Simulation summary

We ran HSE06 on substitutional Sn on the As site in Sr₄As₂Te (I4₁/amd) (1 out of 8) (remark: doubtful: it includes the strain energy of another functional's geometry) and found that its substitutional energy is 2.85 eV.
We ran PBEsol on substitutional Zn on the Ag site in AgMo₇ (C2/m) (1 out of 4) and found that its substitutional energy is -1.19 eV.
We ran vdW-DF3-opt2 on substitutional Hf on the La site in GaAgLa₄ (P4/mcc) (1 out of 16) (remark: doubtful: it includes the strain energy of another functional's geometry) and found that its substitutional energy is 0.92 eV.
When substitutional W on the Ta site (14-fold site) in Ta₂Se (P4/nmm) (1 out of 16) is calculated with rMS-RPBEl (remark: doubtful: it includes the strain energy of another functional's geometry), the substitutional energy is 0.41 eV.
When substitutional Mg on the Al site (next to 4 N) in Al₃N₂As (P6₃mc) (1 out of 24) is calculated with vdW-DF3-opt2 (remark: doubtful: it includes the strain energy of another functional's geometry), the substitutional energy is -0.85 eV.
We ran HSE06 on La substituting for Sr in SrZn2Al6 (P4/mmm) (1 in 4) (remark: doubtful: it includes the strain energy of another functional's geometry) and found that its substitutional energy is -0.78 eV.
We ran r2SCAN on substitutional Ir on the Si site (site 5 of 5) in SiC (P3m1) (1 out of 20) (remark: doubtful) and found that its substitutional energy is 4.66 eV.
When Cu substituting for Ge (site 2 of 3) in CaGeO3 wollastonite (P-1) (1 in 6) is calculated with r2SCAN+rVV10, the substitutional energy is 6.33 eV.
We ran r2SCAN+SOC on substitutional Sc on the Y site in Zn₂Ni₄Y₂La (C2/m) (1 out of 8) (remark: doubtful: it includes the strain energy of another functional's geometry) and found that its substitutional energy is 0.02 eV.
When substitutional Co on the Ru site (site 2 of 3) in RhRu₃Y₄ (P4/mmm) (1 out of 12) is calculated with r2SCAN, the substitutional energy is 0.65 eV.
When substitutional Se on the Te site in Y₄As₃Te (P6₃/mmc) (1 out of 6) is calculated with HSE06 (remark: doubtful: it includes the strain energy of another functional's geometry), the substitutional energy is -0.57 eV.
When S substituting for B in YRh3B2 (P6/mmm) (1 in 12) is calculated with PET-OMat-S (machine-learned potential), the substitutional energy is 0.49 eV.
We ran HSE06 on Cd substituting for In (4-fold site) in MgLa2Zn4In3 (C222) (1 in 9) (remark: doubtful: it includes the strain energy of another functional's geometry) and found that its substitutional energy is 0.52 eV.
We ran optPBE-vdW on substitutional vanadium on the Ca site in K2NiF4-type Ca₂SiO₄ (I4/mmm) (1 out of 10) and found that its substitutional energy is 4.47 eV.
When substitutional Pb on the Al site (site 3 of 4) in Al₄Ni₃Co₂Ti (P4mm) (1 out of 16) is calculated with r2SCAN+rVV10+SOC (remark: doubtful: it includes the strain energy of another functional's geometry), the substitutional energy is 3.13 eV.
When N substituting for S (3-fold site) in MgTi4S8 (R-3m) (1 in 32) is calculated with r2SCAN, the substitutional energy is 0.70 eV.
When Sb substituting for Ti in CaTi2O4 (Cmcm) (1 in 12) is calculated with r2SCAN (remark: doubtful: two programs disagree under PBEsol), the substitutional energy is 6.69 eV.
When substitutional S on the O site in rhombohedral CuLaO₃ (1 out of 24) is calculated with r2SCAN, the substitutional energy is 3.30 eV.
When substitutional Cu on the Zn site in Ga₂ZnPt₂ (P3̄m1) (1 out of 6) is calculated with WC (remark: doubtful: it includes the strain energy of another functional's geometry), the substitutional energy is 0.77 eV.
When substitutional Nb on the Ir site in tetragonal IrV (1 out of 16) is calculated with vdW-DF3-opt1, the substitutional energy is 1.04 eV.
We ran HSE06 on substitutional Gd on the Ti site in α-PbO2-type TiO₂ (1 out of 8) (remark: doubtful: it includes the strain energy of another functional's geometry) and found that its substitutional energy is 2.94 eV.
When O substituting for N in VTi3C3N (R3m) (1 in 4) is calculated with TM (remark: doubtful: it includes the strain energy of another functional's geometry), the substitutional energy is -1.77 eV.
We ran SevenNet-l3i5+D3(BJ) (machine-learned potential) on substitutional Hf on the In site (site 2 of 3) in Al₅In₃P₆As₂ (Pm) (1 out of 6) and found that its substitutional energy is -0.45 eV.
When Mo substituting for Nb (site 1 of 5) in Nb14VPt (P4/mmm) (1 in 28) is calculated with r2SCAN, the substitutional energy is -0.23 eV.